Simulation summary

At the HSE06@PBE level, the LiC(100) surface (No. 71) (9.1 Å thick layer) shows an IP of 6.89 eV.

At the LDA level, MoWO6 (P4mm) (remark: doubtful: it includes the strain energy of another functional's geometry) shows a heat of formation of -2.33 eV/atom.

According to PBE0, a neutral O interstitial in BNbO4 (I41/amd) (36-atom cell) has a theoretical largest eigenvalue gap in the neighborhood of the Fermi level of 4.995 eV and a theoretical E_LUMO − E_HOMO of 4.995 eV.

According to rigid-ion Morse (force field), ordered Ba0.75Ca0.25TiO3 (No. 229) has an atomic volume of 12.5 A^3/atom.

At the revPBE level, ordered MgGe0.5Sn0.25Si0.25N2 (No. 1) shows a theoretical band gap E_g of 2.51 eV.

According to vdW-DF-cx, a sheet of NbWS4 (Cm) (2 layers) has a density of states within about 0.2 eV of the Fermi energy of 0.463 states/eV per atom.

According to PBEsol+D3, a film, in (111) orientation, of Ag3Mg (approximately 9 Å thick, with Cd on the outermost Ag sites) (remark: doubtful) has a density of states within about 0.2 eV of the Fermi energy of 0.389 states/eV per atom.

According to HSE06@PBE, the AgLi3Cl3Br(100) surface (No. 107) (5.2 Å thick layer) has a theoretical E_g (direct) of 5.137 eV.